First-principles data

- ordered Ti0.75Zr0.25 in Pmm2: DFT (PBEsol) heat of formation 0.05 eV atom⁻¹
- SrAg2PbS4 in I-42m: MGGAC DOS within ~0.2 eV of E_F 0.448 states/eV per atom
- WNb in Fd-3m: r2SCAN+rVV10 DOS within ~0.2 eV of E_F 0.684 states/eV per atom, Fermi-surface average of v_F 6.915 10⁵ m/s
- ordered Na0.5Li1.5SrSe2 in Cm: DFT (PBEsol) effective mass of electrons 0.24 m_e